Compound, Symmetry, Functional, Result
ScAuGe, P63mc, HSE06 + SOC, undoped Seebeck coefficient (300 K) -11 μV/K; undoped Seebeck coefficient (600 K) -1 μV/K; undoped Seebeck coefficient (900 K) 10 μV/K
SnO, Pmn21, r2SCAN + SOC, "undoped Seebeck coefficient (a, 900 K) -952 μV/K; undoped Seebeck coefficient (b, 900 K) 58 μV/K; undoped Seebeck coefficient (c, 900 K) 77 μV/K"